Task: estimate the r2SCAN meta-GGA result for Al substituting for Si (site 3 of 3) in SiO2 in C2 (1 in 8).
Answer: net spin moment of the cell 1 μB and largest spin moment on one atom 0.159 μB

Q: What does revPBE give for the (001) surface of rutile VO2 in P42/mnm (6.8 Å film)?
A: The density of states within about 0.2 eV of the Fermi level is 0.678 states/eV per atom.

Q: What does DFT (PBEsol) give for the (0 1 0) surface plane of hafnium zirconium nickel phosphide HfZrNiP in P2_1/m, #11 (film 5.4 angstroms in thickness)?
A: The density of states within about 0.2 eV of the Fermi level is 1.178 states/eV per atom.

Q: What does HSE06@PBE give for the (0 1 0) surface plane of indium gallium nitride InGaN2 in Pmc2_1, #26 (film 17.5 angstroms in thickness)?
A: The ionization energy is 5.88 eV.

Task: estimate the MACE-MPA-0 (machine-learned potential) result for a neutral Te-on-Sc antisite (10-fold site) in ScCoTe in P-43m (24-atom cell, from the pure elements).
Answer: formation energy -1.93 eV

Task: estimate the PET-OMAD-S (machine-learned potential) result for a two-dimensional structure of Sc3Sb5Te12.
Answer: formation energy -0.51 eV per atom

Q: What does r²SCAN+D4 give for a CsNC(0 1 0) slab in Amm2, #38 (film 8.6 angstroms in thickness)?
A: The surface energy is 0.19 J/m².

Q: What does rigid-ion Morse (force field) give for the (110) surface of GeSiO4 in I41md (8.6 Å film)?
A: The surface energy is 1.87 J/m².

Task: estimate the PBE0 result for wurtzite MgTe.
Answer: theoretical widest gap near the Fermi level 4.030 eV and theoretical gap between filled and empty levels 4.030 eV
When it is measured, the band gap is 3.49 eV (β, wurtzite, direct).

Q: What does DFT (PBEsol) give for In2Al2AsSb3 in Pm, #6?
A: The theoretical gap between filled and empty levels is 0.062 eV.

Task: estimate the r2SCAN meta-GGA result for a copper dopant on a cadmium site (Cu_Cd) in sodium cadmium antimonide NaCdSb in Pnma, #62 (1 of 8 replaced).
Answer: substitution energy 0.87 eV

Task: estimate the r2SCAN meta-GGA result for Zn6MoWN8 in Pm.
Answer: mean distance from Mo to its 4 nearest neighbours 1.869 Å and mean distance from W to its 4 nearest neighbours 1.877 Å